According to r²SCAN on HSE06 geometries, Ba_Hf–Ta_Hf in baddeleyite-type hafnium oxide (charge 0, spin 1/2, about C1 symmetry, nucleus: O with 1 O at 2.04 Å and 4 Hf at 2.13 to 2.77 Å, with the most spin) (remark: this charge is never the stable one; in a test radical the isotropic part was over 25% off the all-electron value) has an isotropic ¹⁷O hyperfine coupling a of -109 MHz and an axial ¹⁷O hyperfine coupling b (A∥ = a + 2b) of -83.8 MHz.